{"formula": "amorphous InGaZnO4", "case": "In atom (bonded to 6 O; 3.77 Å from the defect) at an O vacancy holding one H (charge -1; as H on metal; the missing O was bonded to 1 In, 1 Ga and 1 Zn; nearest metals Ga at 1.4 Å, In at 1.7 Å, Zn at 2.2 Å, Zn at 3.3 Å and In at 3.5 Å)", "xc": "LAK on r2SCAN geometries", "remark": "such values missed their lab check, which had only other elements; a learned potential made the glass; metals trap two of the electrons, and in HSE06 such forms are almost never as stable as charge +1", "indium-115 quadrupolar coupling C_Q [MHz]": -260}